Computed values

OH-terminated amorphous SiO2 (4.1 OH nm⁻²), reaction O-[C3H9Si]* + HfI4 → O-HfI3* + [C3H9Si]I at a full inhibitor layer of (dimethylamino)trimethylsilane (bound by SiMe3(NMe2) + H* → SiC3H9* + C2H7N; 2.8 per nm²), 1.45 nm² surface unit cell, gas-phase pressure of 10 Pa | transition-state theory on optB88-vdW//r2SCAN+rVV10 (remark: not checked against measurements; one patch of a glass that a learned potential made; the slab has a lower form; with estimated vibrations) | log10 k_fwd (k_fwd in s⁻¹, adsorbed reactant) at 250 °C -5.8
OH-terminated amorphous Al2O3 (7.2 OH nm⁻²), reaction OctSH → C8H17S* + H* (by S-H scission; OctSH = 1-octanethiol), 2.22 nm² surface unit cell, gas-phase pressure of 10 Pa | transition-state theory on rev-vdW-DF2//r2SCAN+rVV10 (remark: this method missed its lab check on sticking probabilities; one patch of a glass that a learned potential made; the slab has a lower form; with estimated vibrations) | log10 k_fwd (k_fwd in s⁻¹, adsorbed reactant) at 250 °C 6.7
Ru (0001), bare, reaction Hf(OtBu)4 → Hf(OtBu)3* + OtBu* (Hf(OtBu)4 = tetrakis(tert-butoxo)hafnium) at a full inhibitor layer of butanal (bound by butanal → C4H7O* + ½ H2; 3.8 per nm²), less one molecule per cell,, 1.57 nm² surface unit cell, gas-phase pressure of 10 Pa | transition-state theory on rev-vdW-DF2//r2SCAN+rVV10 (remark: not checked against measurements; an unconfirmed saddle; the inhibitors move aside, over an unknown barrier; with estimated vibrations) | log10 k_fwd (k_fwd in s⁻¹, adsorbed reactant) at 250 °C -11.5
OH-terminated amorphous HfO2 (6.7 OH nm⁻²), reaction Hf(MeCp)2Me(OMe) → Hf(MeCp)2(OMe)* + Me* (Hf(MeCp)2Me(OMe) = methoxo(methyl)bis(methylcyclopentadienyl)hafnium), 1.19 nm² surface unit cell, gas-phase pressure of 10 Pa | transition-state theory on rev-vdW-DF2//r2SCAN+rVV10 (remark: this method missed its lab check on sticking probabilities; a lower path may exist; one patch of a glass that a learned potential made; other bonds change too; with estimated vibrations) | log10 k_fwd (k_fwd in s⁻¹, adsorbed reactant) at 250 °C -5.1
amorphous Si3N4 with 4.3×10¹⁴ cm⁻² NH2 and 4.3×10¹⁴ cm⁻² NH, reaction N-H* + Ru(cymene)(chd) → N-Ru(cymene)(chd·H)* (Ru(cymene)(chd) = (1,3-cyclohexadiene)(p-cymene)ruthenium) at a full inhibitor layer of acetylacetone (enol) (bound by Hacac + NH2* → C5H7O2* + NH3; 3.4 per nm²), less one molecule per cell,, 1.16 nm² surface unit cell, gas-phase pressure of 10 Pa | transition-state theory on HSE06-D3(BJ)//r2SCAN+rVV10 (remark: not checked against measurements; a higher saddle may lie on the way; a spectator ligand has slipped on or left its metal; crowded by its periodic images; from a constrained structure, not a true saddle; its edge-sharing tetrahedra may be unusually reactive; one patch of a glass that a learned potential made; the slab has a lower form; with estimated vibrations) | log10 k_fwd (k_fwd in s⁻¹, adsorbed reactant) at 250 °C -32.2
bare W(110), reaction Ru(tmm)(CO)3 → C7H5O3Ru* + H* (by C-H scission; Ru(tmm)(CO)3 = tricarbonyl(trimethylenemethane)ruthenium) at a full inhibitor layer of butanal (bound by butanal → C4H7O* + ½ H2; 4.0 per nm²), 1.48 nm² cell, gas at 10 Pa | transition-state theory on optB88-vdW//r2SCAN+rVV10 (remark: not checked against measurements; an unconfirmed saddle; the inhibitors move aside, over an unknown barrier; with estimated vibrations) | log10 k_fwd (k_fwd in s⁻¹, adsorbed reactant) at 250 °C -10.2
Cu (111), bare, reaction HfCp(NMe2)3 → Hf(C5H5)(NMe2)2* + NMe2* (HfCp(NMe2)3 = (cyclopentadienyl)tris(dimethylamido)hafnium) at a full inhibitor layer of acetylacetone (enol) (bound by Hacac → C5H7O2* + ½ H2; 2.7 per nm²), less one molecule per cell,, 1.48 nm² surface unit cell, gas-phase pressure of 10 Pa | transition-state theory on optB88-vdW//r2SCAN+rVV10 (remark: not checked against measurements; an unconfirmed saddle; the inhibitors move aside, over an unknown barrier; with estimated vibrations) | log10 k_fwd (k_fwd in s⁻¹, adsorbed reactant) at 250 °C -4.0
hydroxylated m-ZrO2(-111) surface (4.5 bridging OH/nm²), reaction [C2H3O2]* + Hf(NMe2)4 → NMe2* + [C2H3O2]Hf(NMe2)3* (Hf(NMe2)4 = tetrakis(dimethylamido)hafnium) at a full inhibitor layer of acetic acid (bound by AcOH + OH* → C2H3O2* + H2O; 4.5 per nm²), less one molecule per cell,, 1.33 nm² surface unit cell, gas-phase pressure of 10 Pa | transition-state theory on optB88-vdW//r2SCAN+rVV10 (remark: not checked against measurements; an unconfirmed saddle; with estimated vibrations) | log10 k_fwd (k_fwd in s⁻¹, adsorbed reactant) at 250 °C 0.6
Mo (110), bare, reaction MoO2Cl2 → MoOCl2* + O* at a full inhibitor layer of hexafluoroacetylacetone (enol) (bound by Hhfac → C5HO2F6* + ½ H2; 2.6 per nm²), 1.54 nm² surface unit cell, gas-phase pressure of 10 Pa | transition-state theory on rev-vdW-DF2//r2SCAN+rVV10 (remark: not checked against measurements; from a constrained structure, not a true saddle; other bonds change too; the inhibitors move aside, over an unknown barrier; the rate leaves out the wait in a deeper state, so may be far too fast; the top may be a constrained point on the way into the layer; with estimated vibrations) | log10 k_fwd (k_fwd in s⁻¹, adsorbed reactant) at 400 °C 2.6